DFT results

compound & method & remark & hopping diffusion barrier in the easiest direction [eV] & barrier for exchange with a surface atom [eV] \\
\hline
a single Cr adatom on Rh(100) & DFT (PBEsol) & the same calculation in r2SCAN+rVV10 missed its lab check on barriers; functionals disagree on its spin & 0.765 & 0.766 \\